Computed values

| compound | symmetry | measured | theory | remark | heat of formation [eV/atom] |
|---|---|---|---|---|---|
| Cu$_5$RhPt$_2$ | I4/mmm, No. 139 | - | HSE06 | - | -0.08 |
| ZnNaSO$_4$F | C2/c, No. 15 | - | optB88-vdW | doubtful: it includes the strain energy of another functional's geometry | -1.96 |
| CdKSbBr$_5$Cl | P1, No. 1 | - | SCAN+rVV10 | doubtful: it includes the strain energy of another functional's geometry | -1.26 |
| BaSr2Tl3S3Cl3 | Cm | - | rVV10 | - | -1.75 |
| Au$_3$W | P6$_3$/mmc, No. 194 | - | rev-vdW-DF2 | doubtful: it includes the strain energy of another functional's geometry | 0.50 |
| MgLi$_2$H$_4$ | I4/mmm, No. 139 | - | HSE06 | - | -0.21 |
| VTi3C2N2 | P4/mmm | - | r²SCAN | - | -1.38 |
| ordered K$_{0.5}$Li$_{0.5}$BeBi | P$\bar{3}$m1, No. 164 | - | LDA | doubtful: it includes the strain energy of another functional's geometry | -0.11 |
| ZnRb$_2$GeTe$_4$ | I$\bar{4}$2m, No. 121 | - | optB86b-vdW | - | -0.61 |
| AlSc$_2$N$_3$ | Pmmn, No. 59 | - | HSE06 | doubtful: it includes the strain energy of another functional's geometry | -1.80 |
| HfSi (hafnium monosilicide) | Cmcm, No. 63 | HfSi (Pnma): formation enthalpy = -142.26 kJ/mol | HSE06 | doubtful: it includes the strain energy of another functional's geometry | -0.89 |
| K$_4$H$_2$ClBr | P2/m, No. 10 | - | HSE06 | - | -1.09 |